Calculated properties

Eu4OCl6 (space group P63mc) by r2SCAN+rVV10 shifted to the HSE06 gap => direct absorption edge (α = 1 μm⁻¹) 3.44 eV, calculated onset energy in excess of the band gap E$_g$ 0.18 eV, direct absorption edge (α = 10 μm⁻¹) 3.63 eV, absorption coefficient at 589 nm from direct transitions 0.00 per μm, maximum theoretical PV efficiency for a 0.5-micrometer-thick absorber (direct absorption only) 1.5 %
Zr$_7$O$_{11}$N$_2$ (space group P1, #1) by r2SCAN shifted to the HSE06 gap => direct absorption edge (α = 1 μm⁻¹) 4.59 eV, calculated onset energy in excess of the band gap E$_g$ 0.04 eV, direct absorption edge (α = 10 μm⁻¹) 4.83 eV, absorption coefficient at 589 nm from direct transitions 0.00 per μm, maximum theoretical PV efficiency for a 0.5-micrometer-thick absorber (direct absorption only) 0.0 %
Fr$_2$AuOH (space group P2$_1$/m, #11) by r2SCAN+rVV10 shifted to the HSE06 gap => direct absorption edge (α = 1 μm⁻¹) 3.09 eV, calculated onset energy in excess of the band gap E$_g$ 0.36 eV, direct absorption edge (α = 10 μm⁻¹) 3.26 eV, absorption coefficient at 589 nm from direct transitions 0.00 per μm, maximum theoretical PV efficiency for a 0.5-micrometer-thick absorber (direct absorption only) 3.0 %
C$_4$H$_{10}$NO$_5$P (space group P$\bar{1}$, #2) by r2SCAN+rVV10 shifted to the HSE06 gap => direct absorption edge (α = 1 μm⁻¹) 7.81 eV, calculated onset energy in excess of the band gap E$_g$ 0.02 eV, direct absorption edge (α = 10 μm⁻¹) 7.83 eV, absorption coefficient at 589 nm from direct transitions 0.00 per μm, maximum theoretical PV efficiency for a 0.5-micrometer-thick absorber (direct absorption only) 0.0 %
Fr$_2$AgGa$_3$F$_{12}$ (space group R$\bar{3}$m, #166) by r2SCAN shifted to the HSE06 gap => direct absorption edge (α = 1 μm⁻¹) 6.12 eV, calculated onset energy in excess of the band gap E$_g$ 1.44 eV, direct absorption edge (α = 10 μm⁻¹) 8.27 eV, absorption coefficient at 589 nm from direct transitions 0.00 per μm, maximum theoretical PV efficiency for a 0.5-micrometer-thick absorber (direct absorption only) 0.0 %
Na$_4$Y$_3$InO$_8$ (space group R$\bar{3}$m, #166) by r2SCAN shifted to the HSE06 gap => direct absorption edge (α = 1 μm⁻¹) 4.62 eV, calculated onset energy in excess of the band gap E$_g$ 0.14 eV, direct absorption edge (α = 10 μm⁻¹) 5.48 eV, absorption coefficient at 589 nm from direct transitions 0.00 per μm, maximum theoretical PV efficiency for a 0.5-micrometer-thick absorber (direct absorption only) 0.0 %
C10H14O2 (space group P21/c) by r2SCAN+rVV10 shifted to the HSE06 gap => direct absorption edge (α = 1 μm⁻¹) 4.43 eV, calculated onset energy in excess of the band gap E$_g$ 0.03 eV, direct absorption edge (α = 10 μm⁻¹) 4.56 eV, absorption coefficient at 589 nm from direct transitions 0.00 per μm, maximum theoretical PV efficiency for a 0.5-micrometer-thick absorber (direct absorption only) 0.0 %
C$_{18}$H$_{18}$SiSn (space group P$\bar{1}$, #2) by r2SCAN+rVV10 shifted to the HSE06 gap => direct absorption edge (α = 1 μm⁻¹) 5.03 eV, calculated onset energy in excess of the band gap E$_g$ 0.03 eV, direct absorption edge (α = 10 μm⁻¹) 5.20 eV, absorption coefficient at 589 nm from direct transitions 0.00 per μm, maximum theoretical PV efficiency for a 0.5-micrometer-thick absorber (direct absorption only) 0.0 %
Be3Al2Si6O18 (space group P6/mcc) by r2SCAN shifted to the HSE06 gap => direct absorption edge (α = 1 μm⁻¹) 8.15 eV, calculated onset energy in excess of the band gap E$_g$ 0.92 eV, direct absorption edge (α = 10 μm⁻¹) 9.27 eV, absorption coefficient at 589 nm from direct transitions 0.00 per μm, maximum theoretical PV efficiency for a 0.5-micrometer-thick absorber (direct absorption only) 0.0 %
FrBa$_2$Zn$_2$F$_9$ (space group R3m, #160) by r2SCAN shifted to the HSE06 gap => direct absorption edge (α = 1 μm⁻¹) 7.74 eV, calculated onset energy in excess of the band gap E$_g$ 0.57 eV, direct absorption edge (α = 10 μm⁻¹) 8.78 eV, absorption coefficient at 589 nm from direct transitions 0.00 per μm, maximum theoretical PV efficiency for a 0.5-micrometer-thick absorber (direct absorption only) 0.0 %
RbLiYCl5 (space group C2/c) by r2SCAN+rVV10 shifted to the HSE06 gap => direct absorption edge (α = 1 μm⁻¹) 6.45 eV, calculated onset energy in excess of the band gap E$_g$ 0.21 eV, direct absorption edge (α = 10 μm⁻¹) 6.65 eV, absorption coefficient at 589 nm from direct transitions 0.00 per μm, maximum theoretical PV efficiency for a 0.5-micrometer-thick absorber (direct absorption only) 0.0 %
SrAg$_2$F$_4$ (space group C2/m, #12) by r2SCAN shifted to the HSE06 gap => direct absorption edge (α = 1 μm⁻¹) 3.60 eV, calculated onset energy in excess of the band gap E$_g$ 0.51 eV, direct absorption edge (α = 10 μm⁻¹) 5.71 eV, absorption coefficient at 589 nm from direct transitions 0.00 per μm, maximum theoretical PV efficiency for a 0.5-micrometer-thick absorber (direct absorption only) 0.8 %